DFT results

Task: estimate the r2SCAN+rVV10 result for MoSn7Ag16Se16S8 (No. 6).
Answer: formation energy from the elements -0.25 eV per atom

Q: What does r2SCAN+rVV10 give for ordered HgTe0.25S0.75 (No. 31)?
A: The ρ is 7.70 g/cc, the signed distance to the hull of all other phases (positive above) is 46 meV atom⁻¹, the cohesive energy E_c is 2.01 eV per atom and the density of states at the Fermi level is 0.00 per eV per atom.

Q: What does r²SCAN give for Sc15IrMo8O48 (Fmm2)?
A: The volume is 11.6 A^3/atom.

Task: estimate the the study of a defect (r2SCAN+rVV10, against HSE06's band edges, with one trapped carrier's self-interaction removed) result for P on I's site in AcH2I (P-3m1).
Answer: mid-gap defect formation energy in the most favourable chemical-potential limit 3.77 eV

Q: What does PBEsol give for Al5Ge (No. 65)?
A: The magnetic moment per atom is 0.00 Bohr magnetons per atom.

Task: estimate the optB88-vdW result for SbTeSe4 (No. 10).
Answer: volume 27.6 A^3/atom

Q: What does r²SCAN give for Ba3Ca3Mo2N8 (P212121)?
A: The bulk modulus B_0 is 68 GPa.

Task: estimate the HSE06 result for Au2CdSiO4 (No. 82).
Answer: calculated band gap 0.46 eV

Q: What does r2SCAN+U give for Ba2Fe6O11 (Pnnm)?
A: The elastic shear modulus is 39 GPa and the Young's modulus (Y) is 104 GPa.

Q: What does r²SCAN give for HfZr3O8 (P1)?
A: The electronic contribution to the dielectric constant from r2SCAN is 4.96.

Task: estimate the r²SCAN result for TaZr7N8 (No. 225).
Answer: magnetic moment per atom 0.00 Bohr magnetons per atom

Task: estimate the r2SCAN, for its lowest face result for β-potassium sulphate.
Answer: γ_s 0.29 J m-2 and surface ionization energy 5.37 eV

Q: What does r2SCAN+rVV10 give for In4HgTe2Se (No. 10)?
A: The elastic shear modulus is 15 GPa and the Young's modulus (Y) is 41 GPa.

Task: estimate the a search for surface states (r2SCAN) result for ilmenite-type zinc metastannate.
Answer: calculated part of the energy gap E_g taken up by surface states 0.00 eV, calculated energy by which filled surface states extend into the bandgap 0.00 eV and calculated band gap narrowing due to unoccupied surface states 0.00 eV

Q: What does r2SCAN+rVV10 give for MgBiKCl6 (No. 163)?
A: The magnetic moment per atom is 0.00 Bohr magnetons per atom.

Task: estimate the r²SCAN result for ZnNi2P (No. 62).
Answer: volume 11.9 A^3/atom